Relaxed structures from a DFT study of Al substituting for Si at the coincidence interface of tetragonal MoSi2(110) with O-terminated α-quartz SiO2(0001)

They can include metastable forms and reference structures, such as a clean host or a free molecule. Learned potentials proposed many of the starting structures, and made any amorphous part.

A slab (AlMo47O84Si128, net moment 1.5 μB), relaxed in r2SCAN with the first 48 atoms held:
260
Lattice="13.5521 0 0 6.7438 11.755 0 0 0 35.76" pbc="T T F"
Si 11.735 5.017 15.068
Si 16.52 6.663 15.313
Si 7.005 3.799 15.428
Si 12.997 10.16 15.391
Si 10.858 0.272 15.528
Si 2.146 1.629 15.549
O 11.549 3.495 15.582
Si 7.978 8.313 15.636
O 16.354 5.294 16.173
O 13.618 8.91 16.209
O 2.365 0.235 16.319
O 11.591 6.006 16.345
O 16.378 7.924 16.29
O 7.434 2.557 16.372
O 6.739 5.064 16.422
O 17.234 10.795 16.534
O 12.468 11.173 16.567
O 11.331 1.356 16.683
O 1.94 2.75 16.739
O 8.478 7.139 16.692
O 7.2 9.367 16.652
Si 11.523 3.014 17.177
Si 16.282 5.297 17.862
Si 13.972 9.064 17.891
Si 16.12 10.508 17.946
Si 11.7 5.409 17.984
Si 7.162 2.565 18.054
Si 7.144 5.148 18.103
Si 9.457 6.569 18.131
Si 7.121 10.484 18.069
Si 11.685 10.558 18.084
Mo 9.457 11.721 18.245
Si 2.705 2.8 18.276
Mo 13.926 4.008 18.313
Mo 7.139 7.89 18.349
Mo 16.287 7.909 18.286
Mo 18.447 11.67 18.331
Mo 7.171 0.005 18.384
Mo 4.936 3.928 18.43
Mo 9.439 3.941 18.351
Si 13.987 6.564 18.393
Mo 11.673 7.933 18.424
Si 9.317 1.348 18.528
Si 4.974 1.372 18.454
Si 4.962 6.47 18.463
Si 9.544 9.224 18.472
Si 18.451 9.164 18.571
Si 13.327 1.708 18.715
O 4.017 2.941 6.503
O 4.984 1.685 6.689
O 5.431 7.737 6.849
O 13.778 0.624 6.862
O 8.92 5.311 6.886
O 11.012 8.505 6.966
O 15.115 11.376 7.111
O 15.073 5.351 7.188
O 7.627 11.169 7.71
Si 4.434 2.479 7.996
O 8.366 6.204 8.111
O 17.596 9.544 8.064
O 11.451 7.615 8.237
O 15.633 4.368 8.334
Si 5.095 8.264 8.331
Si 9.087 4.777 8.403
O 16.236 9.176 8.429
Si 13.546 0.547 8.46
Si 10.579 8.976 8.452
Si 15.377 10.636 8.485
Si 14.602 5.573 8.723
O 5.468 3.343 8.869
O 3.418 1.702 8.967
O 8.162 3.586 8.966
O 9.077 8.892 8.961
O 12.121 0.212 9.08
O 10.516 4.705 9.111
O 6.397 8.837 9.107
O 13.122 5.209 9.181
O 11.346 10.197 9.182
O 4.347 7.209 9.312
O 14.043 10.126 9.267
O 14.308 1.578 9.435
O 16.227 11.61 9.482
O 15.197 6.77 9.617
Si 6.767 3.547 9.796
Si 7.783 8.754 9.907
Si 11.769 5.091 10.047
Si 2.24 1.772 10.059
Si 12.688 10.221 10.106
Si 10.925 0.047 10.151
Si 16.658 7.014 10.31
O 6.63 4.959 10.57
O 7.831 7.362 10.732
O 6.849 2.326 10.845
O 2.298 3.21 10.777
O 11.477 6.481 10.828
O 7.868 10 10.947
O 10.853 1.417 11
O 12.666 11.581 10.989
O 2.451 0.578 11.139
O 11.972 3.877 11.104
O 3.41 5.647 11.136
O 12.578 8.936 11.086
O 17.999 10.538 11.128
O 16.55 8.272 11.333
Si 7.287 6.074 11.529
Si 6.498 1.089 11.808
Si 2.72 4.363 11.815
Si 12.039 7.62 11.831
Si 11.323 2.638 11.919
Si 8.499 11.106 11.929
Si 17.297 9.471 12.123
O 8.594 5.43 12.246
O 14.878 4.825 12.499
O 7.881 0.683 12.563
O 6.133 6.501 12.575
O 13.291 7.014 12.645
O 10.002 3.186 12.688
O 3.797 3.755 12.845
O 10.803 8.07 12.796
O 7.251 11.66 12.803
O 5.361 1.561 12.873
O 12.452 2.074 12.943
O 9.65 10.47 12.883
O 16.196 10.28 13.004
O 18.443 8.819 13.08
Si 9.337 4.508 13.334
Si 14.186 5.938 13.437
Si 15.329 11.479 13.645
Si 13.248 0.925 13.744
Si 4.567 2.67 13.743
Si 5.538 7.472 13.715
Si 10.365 9.306 13.743
O 10.549 5.352 14.017
O 15.357 6.734 14.197
O 8.23 4.088 14.431
O 13.206 5.15 14.446
O 11.713 9.812 14.478
O 14.146 10.862 14.54
O 12.171 0.049 14.615
O 9.581 0.608 14.608
O 4.424 6.691 14.581
O 6.829 7.838 14.638
O 14.325 1.654 14.709
O 3.458 1.943 14.671
O 5.637 3.469 14.653
O 9.279 8.84 14.87
Mo 1.565 1.972 20.507
Si 8.339 3.293 20.511
Si 12.813 3.396 20.529
Si 6.068 4.569 20.54
Si 10.571 4.592 20.458
Si 15.077 4.619 20.5
Si 10.585 7.222 20.544
Si 15.121 7.238 20.527
Si 8.28 8.502 20.545
Si 12.827 8.548 20.524
Si 8.316 11.128 20.503
Si 12.836 11.111 20.515
Si 17.316 11.125 20.5
Si 8.297 0.642 20.617
Si 3.796 0.655 20.554
Mo 6.055 1.975 20.627
Mo 10.599 1.961 20.601
Si 3.816 3.319 20.574
Mo 3.802 5.925 20.622
Mo 8.32 5.918 20.556
Mo 12.838 5.936 20.573
Si 6.077 7.207 20.586
Si 17.303 8.513 20.631
Mo 6.062 9.82 20.628
Mo 10.554 9.837 20.637
Mo 15.093 9.82 20.629
Si 12.833 0.568 20.68
Mo 2.673 0.043 22.835
Si 4.947 1.336 22.81
Si 9.478 1.342 22.799
Si 13.988 1.349 22.825
Si 2.665 2.642 22.798
Si 7.19 2.636 22.832
Si 11.705 2.641 22.838
Mo 4.933 3.944 22.835
Mo 9.459 3.939 22.816
Mo 13.966 3.942 22.799
Si 7.203 5.257 22.801
Si 11.709 5.263 22.794
Si 16.226 5.257 22.831
Si 4.919 6.55 22.821
Si 9.427 6.549 22.786
Si 13.949 6.566 22.784
Mo 11.698 7.868 22.835
Si 9.442 9.176 22.812
Si 13.967 9.186 22.813
Si 18.485 9.174 22.846
Si 7.176 10.463 22.849
Si 11.698 10.482 22.843
Si 16.201 10.472 22.82
Mo 7.206 0.033 22.871
Mo 11.721 0.027 22.86
Mo 7.179 7.868 22.852
Mo 16.222 7.869 22.869
Si 3.778 0.669 25.079
Si 8.32 0.695 25.138
Si 12.839 0.69 25.107
Mo 1.553 1.992 25.053
Mo 6.046 1.99 25.101
Mo 10.605 1.997 25.132
Si 3.813 3.288 25.109
Si 8.329 3.309 25.059
Si 12.833 3.302 25.131
Si 6.047 4.586 25.092
Si 10.565 4.611 25.056
Si 15.092 4.601 25.069
Mo 3.799 5.889 25.073
Mo 8.319 5.902 25.064
Mo 12.847 5.917 25.065
Si 6.052 7.196 25.127
Si 10.583 7.224 25.078
Si 15.118 7.245 25.074
Si 8.314 8.489 25.093
Si 12.807 8.518 25.084
Si 17.352 8.516 25.137
Mo 6.028 9.817 25.123
Mo 10.557 9.832 25.075
Mo 15.074 9.845 25.11
Si 8.298 11.131 25.105
Si 17.345 11.13 25.117
Si 12.819 11.156 25.142
Mo 9.467 3.966 27.233
Mo 2.584 0.009 27.29
Mo 11.778 0.054 27.347
Si 4.852 1.24 27.314
Si 13.997 1.53 27.291
Si 2.631 2.65 27.343
Si 7.259 2.663 27.288
Mo 4.952 3.896 27.334
Mo 13.942 4.01 27.265
Si 7.136 5.214 27.326
Si 11.65 5.291 27.298
Si 16.292 5.264 27.346
Si 14.075 6.508 27.255
Si 9.484 6.592 27.343
Mo 7.171 7.787 27.273
Mo 11.743 7.851 27.285
Mo 16.223 7.914 27.297
Si 13.845 9.29 27.288
Si 7.255 10.234 27.35
Mo 7.202 0.074 27.357
Si 4.886 6.522 27.435
Si 9.504 9.13 27.351
Si 11.581 10.45 27.384
Si 16.232 10.557 27.387
Si 9.495 1.362 27.492
Mo 11.663 2.665 27.601
Mo 18.454 9.183 27.562
Si 0.31 0.031 29.084
Si 5.916 2.206 29.149
Si 12.985 5.619 29.249
Si 8.313 5.867 29.219
Al 14.003 7.859 29.316
Si 14.847 10.148 29.339

A slab (Mo47O84Si129, net moment 1.7 μB), relaxed in r2SCAN with the first 48 atoms held:
260
Lattice="13.5521 0 0 6.7438 11.755 0 0 0 35.76" pbc="T T F"
Si 11.735 5.017 15.068
Si 16.52 6.663 15.313
Si 7.005 3.799 15.428
Si 12.997 10.16 15.391
Si 10.858 0.272 15.528
Si 2.146 1.629 15.549
O 11.549 3.495 15.582
Si 7.978 8.313 15.636
O 16.354 5.294 16.173
O 13.618 8.91 16.209
O 2.365 0.235 16.319
O 11.591 6.006 16.345
O 16.378 7.924 16.29
O 7.434 2.557 16.372
O 6.739 5.064 16.422
O 17.234 10.795 16.534
O 12.468 11.173 16.567
O 11.331 1.356 16.683
O 1.94 2.75 16.739
O 8.478 7.139 16.692
O 7.2 9.367 16.652
Si 11.523 3.014 17.177
Si 16.282 5.297 17.862
Si 13.972 9.064 17.891
Si 16.12 10.508 17.946
Si 11.7 5.409 17.984
Si 7.162 2.565 18.054
Si 7.144 5.148 18.103
Si 9.457 6.569 18.131
Si 7.121 10.484 18.069
Si 11.685 10.558 18.084
Mo 9.457 11.721 18.245
Si 2.705 2.8 18.276
Mo 13.926 4.008 18.313
Mo 7.139 7.89 18.349
Mo 16.287 7.909 18.286
Mo 18.447 11.67 18.331
Mo 7.171 0.005 18.384
Mo 4.936 3.928 18.43
Mo 9.439 3.941 18.351
Si 13.987 6.564 18.393
Mo 11.673 7.933 18.424
Si 9.317 1.348 18.528
Si 4.974 1.372 18.454
Si 4.962 6.47 18.463
Si 9.544 9.224 18.472
Si 18.451 9.164 18.571
Si 13.327 1.708 18.715
O 4.021 2.938 6.504
O 4.986 1.682 6.692
O 5.431 7.736 6.85
O 13.779 0.622 6.864
O 8.921 5.306 6.886
O 11.011 8.504 6.965
O 15.115 11.374 7.11
O 15.072 5.351 7.187
O 7.627 11.167 7.713
Si 4.432 2.475 7.998
O 8.365 6.201 8.11
O 17.594 9.542 8.065
O 11.45 7.613 8.235
O 15.632 4.366 8.332
Si 5.092 8.261 8.332
Si 9.085 4.774 8.403
O 16.234 9.174 8.429
Si 13.544 0.544 8.461
Si 10.578 8.973 8.452
Si 15.376 10.634 8.485
Si 14.6 5.57 8.723
O 5.464 3.338 8.875
O 3.413 1.698 8.965
O 8.159 3.583 8.965
O 9.075 8.888 8.96
O 12.118 0.209 9.078
O 10.513 4.701 9.114
O 6.395 8.833 9.108
O 13.12 5.206 9.179
O 11.344 10.193 9.184
O 4.344 7.207 9.311
O 14.041 10.124 9.265
O 14.304 1.576 9.438
O 16.225 11.608 9.483
O 15.194 6.767 9.618
Si 6.766 3.545 9.798
Si 7.782 8.752 9.907
Si 11.768 5.09 10.047
Si 2.237 1.771 10.06
Si 12.687 10.219 10.107
Si 10.923 0.046 10.151
Si 16.656 7.013 10.31
O 6.631 4.959 10.568
O 7.83 7.362 10.735
O 2.296 3.21 10.775
O 11.476 6.482 10.825
O 6.849 2.327 10.85
O 7.867 10 10.945
O 10.852 1.419 10.996
O 12.666 11.582 10.987
O 2.45 0.579 11.142
O 11.971 3.877 11.107
O 3.407 5.647 11.138
O 12.58 8.936 11.089
O 17.997 10.539 11.129
O 16.549 8.273 11.331
Si 7.288 6.071 11.529
Si 6.5 1.086 11.809
Si 2.722 4.36 11.815
Si 12.042 7.618 11.83
Si 11.324 2.637 11.918
Si 8.5 11.104 11.929
Si 17.297 9.469 12.122
O 8.597 5.426 12.243
O 14.884 4.817 12.507
O 7.885 0.677 12.559
O 6.135 6.495 12.578
O 13.296 7.006 12.637
O 10.003 3.182 12.691
O 3.805 3.748 12.837
O 10.808 8.065 12.8
O 7.254 11.655 12.808
O 5.366 1.554 12.88
O 12.454 2.07 12.939
O 9.653 10.464 12.878
O 16.198 10.276 13.009
O 18.445 8.815 13.076
Si 9.337 4.505 13.334
Si 14.188 5.935 13.438
Si 15.33 11.477 13.646
Si 13.249 0.923 13.745
Si 4.57 2.666 13.742
Si 5.539 7.47 13.714
Si 10.366 9.303 13.742
O 10.548 5.351 14.017
O 15.357 6.735 14.197
O 8.23 4.088 14.43
O 13.205 5.15 14.447
O 11.713 9.812 14.478
O 14.146 10.862 14.539
O 12.171 0.048 14.615
O 9.581 0.607 14.608
O 4.424 6.69 14.581
O 6.829 7.838 14.639
O 14.324 1.653 14.71
O 3.457 1.943 14.67
O 5.636 3.469 14.654
O 9.278 8.84 14.868
Mo 1.565 1.972 20.508
Si 8.338 3.292 20.511
Si 12.813 3.395 20.529
Si 6.068 4.569 20.541
Si 10.571 4.592 20.457
Si 15.077 4.618 20.5
Si 10.584 7.222 20.544
Si 15.122 7.237 20.526
Si 8.28 8.502 20.546
Si 12.826 8.548 20.523
Si 8.317 11.128 20.504
Si 12.835 11.111 20.514
Si 17.316 11.125 20.498
Si 8.296 0.642 20.616
Si 3.796 0.654 20.555
Mo 6.055 1.975 20.628
Mo 10.599 1.961 20.601
Si 3.816 3.318 20.576
Mo 3.802 5.924 20.623
Mo 8.32 5.917 20.557
Mo 12.838 5.935 20.573
Si 6.077 7.206 20.586
Si 17.304 8.512 20.629
Mo 6.063 9.819 20.629
Mo 10.553 9.836 20.638
Mo 15.093 9.82 20.627
Si 12.835 0.567 20.679
Mo 2.673 0.042 22.838
Si 4.947 1.337 22.813
Si 9.477 1.342 22.794
Si 13.989 1.347 22.827
Si 2.665 2.64 22.802
Si 7.189 2.636 22.835
Si 11.705 2.64 22.838
Mo 4.933 3.943 22.839
Mo 9.458 3.938 22.817
Mo 13.966 3.941 22.802
Si 7.203 5.257 22.803
Si 11.708 5.262 22.79
Si 16.226 5.256 22.831
Si 4.92 6.549 22.822
Si 9.427 6.549 22.788
Si 13.949 6.566 22.781
Mo 11.697 7.868 22.833
Si 9.442 9.176 22.813
Si 13.966 9.184 22.805
Si 18.486 9.172 22.846
Si 11.697 10.481 22.843
Si 16.201 10.471 22.812
Mo 7.206 0.032 22.87
Mo 11.722 0.027 22.858
Mo 7.18 7.867 22.854
Mo 16.223 7.868 22.866
Si 7.177 10.462 22.85
Si 3.779 0.669 25.087
Si 8.318 0.695 25.136
Si 12.84 0.689 25.112
Mo 1.552 1.989 25.059
Mo 6.047 1.989 25.108
Mo 10.605 1.993 25.129
Si 3.813 3.287 25.113
Si 8.328 3.309 25.062
Si 12.839 3.303 25.131
Si 6.047 4.588 25.099
Si 10.563 4.61 25.053
Si 15.092 4.593 25.071
Mo 3.796 5.89 25.076
Mo 8.322 5.904 25.067
Mo 12.847 5.918 25.062
Si 6.053 7.196 25.129
Si 10.584 7.224 25.08
Si 15.12 7.246 25.061
Si 8.314 8.489 25.095
Si 12.804 8.513 25.074
Si 17.354 8.515 25.145
Mo 6.027 9.815 25.122
Mo 10.559 9.83 25.08
Mo 15.075 9.84 25.098
Si 8.299 11.129 25.106
Si 17.349 11.131 25.098
Si 12.818 11.162 25.138
Mo 9.472 3.965 27.23
Si 14.105 6.452 27.21
Si 13.816 9.354 27.233
Mo 2.585 0.003 27.292
Mo 11.768 0.041 27.341
Si 4.849 1.245 27.334
Si 14.001 1.528 27.312
Si 7.259 2.669 27.303
Mo 4.95 3.904 27.331
Mo 13.945 4.011 27.279
Si 7.137 5.214 27.342
Si 11.654 5.281 27.285
Si 9.486 6.588 27.345
Mo 7.17 7.79 27.274
Mo 11.765 7.848 27.304
Mo 16.204 7.921 27.301
Si 7.252 10.235 27.344
Si 16.238 10.552 27.332
Mo 7.208 0.064 27.357
Si 2.635 2.645 27.355
Si 16.306 5.251 27.354
Si 4.883 6.528 27.439
Si 9.504 9.124 27.355
Si 11.563 10.46 27.396
Si 9.485 1.357 27.509
Mo 11.655 2.649 27.571
Mo 18.455 9.177 27.58
Si 0.289 0.011 29.094
Si 13.977 7.877 29.057
Si 5.924 2.196 29.161
Si 8.324 5.872 29.229
Si 12.911 5.734 29.274
Si 14.971 10.021 29.344

A slab (AlMo47O84Si128, net moment 2.1 μB), relaxed in r2SCAN with the first 48 atoms held:
260
Lattice="13.5521 0 0 6.7438 11.755 0 0 0 35.76" pbc="T T F"
Si 11.735 5.017 15.068
Si 16.52 6.663 15.313
Si 7.005 3.799 15.428
Si 12.997 10.16 15.391
Si 10.858 0.272 15.528
Si 2.146 1.629 15.549
O 11.549 3.495 15.582
Si 7.978 8.313 15.636
O 16.354 5.294 16.173
O 13.618 8.91 16.209
O 2.365 0.235 16.319
O 11.591 6.006 16.345
O 16.378 7.924 16.29
O 7.434 2.557 16.372
O 6.739 5.064 16.422
O 17.234 10.795 16.534
O 12.468 11.173 16.567
O 11.331 1.356 16.683
O 1.94 2.75 16.739
O 8.478 7.139 16.692
O 7.2 9.367 16.652
Si 11.523 3.014 17.177
Si 16.282 5.297 17.862
Si 13.972 9.064 17.891
Si 16.12 10.508 17.946
Si 11.7 5.409 17.984
Si 7.162 2.565 18.054
Si 7.144 5.148 18.103
Si 9.457 6.569 18.131
Si 7.121 10.484 18.069
Si 11.685 10.558 18.084
Mo 9.457 11.721 18.245
Si 2.705 2.8 18.276
Mo 13.926 4.008 18.313
Mo 7.139 7.89 18.349
Mo 16.287 7.909 18.286
Mo 18.447 11.67 18.331
Mo 7.171 0.005 18.384
Mo 4.936 3.928 18.43
Mo 9.439 3.941 18.351
Si 13.987 6.564 18.393
Mo 11.673 7.933 18.424
Si 9.317 1.348 18.528
Si 4.974 1.372 18.454
Si 4.962 6.47 18.463
Si 9.544 9.224 18.472
Si 18.451 9.164 18.571
Si 13.327 1.708 18.715
O 4.018 2.942 6.504
O 4.985 1.686 6.689
O 5.43 7.739 6.849
O 13.778 0.625 6.863
O 8.92 5.309 6.886
O 11.012 8.506 6.966
O 15.115 11.376 7.111
O 15.073 5.351 7.188
O 7.626 11.169 7.711
Si 4.433 2.478 7.997
O 8.366 6.203 8.111
O 17.595 9.544 8.066
O 11.451 7.615 8.236
O 15.633 4.367 8.334
Si 5.093 8.264 8.332
Si 9.086 4.776 8.403
O 16.236 9.176 8.429
Si 13.545 0.546 8.461
Si 10.579 8.975 8.453
Si 15.376 10.636 8.485
Si 14.601 5.572 8.723
O 5.466 3.341 8.872
O 3.416 1.7 8.965
O 8.161 3.585 8.966
O 9.076 8.89 8.96
O 12.119 0.212 9.079
O 10.515 4.704 9.112
O 6.396 8.836 9.107
O 13.121 5.208 9.181
O 11.345 10.196 9.184
O 4.346 7.209 9.312
O 14.042 10.125 9.265
O 14.307 1.576 9.437
O 16.226 11.61 9.483
O 15.196 6.769 9.617
Si 6.767 3.547 9.797
Si 7.782 8.754 9.907
Si 11.769 5.091 10.047
Si 2.239 1.772 10.06
Si 12.687 10.221 10.106
Si 10.924 0.047 10.152
Si 16.657 7.014 10.311
O 6.631 4.96 10.569
O 7.831 7.364 10.734
O 6.849 2.328 10.848
O 2.297 3.21 10.776
O 11.478 6.482 10.826
O 7.869 10.001 10.945
O 10.853 1.418 10.999
O 12.666 11.583 10.987
O 2.452 0.579 11.141
O 11.97 3.878 11.106
O 3.409 5.647 11.137
O 12.58 8.937 11.087
O 17.998 10.538 11.128
O 16.549 8.272 11.332
Si 7.288 6.074 11.529
Si 6.499 1.088 11.808
Si 2.72 4.362 11.815
Si 12.04 7.62 11.831
Si 11.323 2.638 11.919
Si 8.5 11.106 11.929
Si 17.297 9.47 12.123
O 8.595 5.43 12.245
O 14.88 4.823 12.501
O 7.882 0.681 12.562
O 6.133 6.499 12.576
O 13.292 7.011 12.643
O 10.001 3.185 12.688
O 3.799 3.753 12.843
O 10.804 8.069 12.796
O 7.251 11.66 12.803
O 5.363 1.558 12.876
O 12.452 2.074 12.942
O 9.65 10.468 12.882
O 16.197 10.279 13.006
O 18.444 8.818 13.079
Si 9.337 4.507 13.334
Si 14.187 5.937 13.437
Si 15.329 11.479 13.646
Si 13.248 0.925 13.744
Si 4.568 2.668 13.743
Si 5.539 7.471 13.714
Si 10.365 9.305 13.742
O 10.549 5.351 14.017
O 15.357 6.734 14.196
O 8.23 4.089 14.431
O 13.206 5.15 14.447
O 11.713 9.812 14.478
O 14.146 10.862 14.54
O 12.171 0.048 14.615
O 9.581 0.607 14.607
O 4.424 6.691 14.581
O 6.829 7.838 14.638
O 14.325 1.654 14.709
O 3.458 1.943 14.671
O 5.636 3.469 14.653
O 9.279 8.84 14.869
Mo 1.567 1.971 20.507
Si 8.337 3.291 20.509
Si 12.815 3.395 20.532
Si 6.065 4.568 20.542
Si 10.572 4.592 20.457
Si 15.077 4.617 20.506
Si 10.586 7.223 20.545
Si 15.123 7.237 20.525
Si 8.28 8.502 20.547
Si 12.827 8.548 20.521
Si 8.317 11.127 20.505
Si 12.835 11.111 20.515
Si 17.315 11.126 20.496
Si 8.297 0.642 20.618
Si 3.796 0.653 20.558
Mo 6.053 1.975 20.627
Mo 10.6 1.962 20.602
Si 3.814 3.317 20.575
Mo 3.803 5.921 20.622
Mo 8.319 5.918 20.553
Mo 12.838 5.934 20.569
Si 6.076 7.206 20.587
Si 17.303 8.513 20.627
Mo 6.065 9.82 20.629
Mo 10.552 9.836 20.639
Mo 15.092 9.821 20.623
Si 12.838 0.567 20.68
Mo 2.672 0.043 22.844
Si 4.949 1.333 22.812
Si 9.479 1.342 22.803
Si 13.993 1.354 22.826
Si 2.665 2.64 22.806
Si 7.188 2.63 22.832
Si 11.71 2.645 22.844
Mo 4.93 3.941 22.844
Mo 9.454 3.941 22.809
Mo 13.971 3.94 22.807
Si 7.199 5.254 22.795
Si 11.716 5.262 22.789
Si 16.224 5.254 22.838
Si 4.915 6.549 22.821
Si 9.428 6.548 22.777
Si 13.95 6.563 22.772
Mo 11.702 7.867 22.833
Si 9.442 9.174 22.818
Si 13.965 9.183 22.803
Si 18.49 9.174 22.839
Si 11.7 10.478 22.848
Si 16.201 10.468 22.818
Mo 7.205 0.031 22.865
Mo 11.726 0.03 22.855
Mo 7.18 7.862 22.856
Mo 16.222 7.864 22.854
Si 7.18 10.461 22.862
Si 10.555 4.596 25.025
Si 15.103 7.24 25.027
Si 3.785 0.649 25.08
Si 8.326 0.692 25.127
Si 12.841 0.691 25.083
Mo 1.555 1.998 25.079
Mo 6.054 1.977 25.106
Mo 10.601 2.015 25.113
Si 3.81 3.29 25.142
Si 8.328 3.301 25.055
Si 6.035 4.57 25.081
Si 15.084 4.6 25.101
Mo 3.789 5.892 25.088
Mo 8.316 5.89 25.063
Mo 12.851 5.915 25.059
Si 6.057 7.202 25.131
Si 10.594 7.222 25.062
Si 8.311 8.482 25.113
Si 12.826 8.525 25.109
Si 17.387 8.54 25.111
Mo 6.044 9.814 25.115
Mo 10.561 9.811 25.081
Mo 15.086 9.84 25.093
Si 8.294 11.114 25.118
Si 17.361 11.138 25.092
Si 12.818 3.304 25.192
Si 12.836 11.136 25.151
Si 13.917 1.531 27.234
Si 11.651 5.221 27.17
Mo 16.282 7.956 27.222
Mo 7.205 0.075 27.337
Mo 11.747 0.084 27.28
Si 4.879 1.171 27.322
Si 7.24 2.659 27.268
Mo 9.468 3.982 27.256
Si 7.12 5.175 27.265
Si 9.501 6.591 27.285
Si 14.019 6.68 27.264
Mo 7.181 7.731 27.313
Mo 11.741 7.81 27.288
Si 16.236 10.646 27.265
Mo 9.335 11.707 27.293
Si 9.524 1.41 27.432
Si 2.681 2.451 27.364
Mo 4.924 3.86 27.375
Mo 13.954 4.066 27.354
Si 16.263 5.451 27.379
Si 4.927 6.545 27.386
Si 9.502 9.124 27.365
Si 14.014 9.256 27.441
Si 7.17 10.212 27.363
Si 11.629 10.396 27.375
Mo 11.712 2.693 27.836
Mo 18.394 9.174 27.838
Si 0.389 0.077 29.053
Si 2.641 3.942 29.101
Si 8.35 5.804 29.144
Si 12.778 5.854 29.12
Si 6.03 2.039 29.155
Al 15.901 9.326 29.414
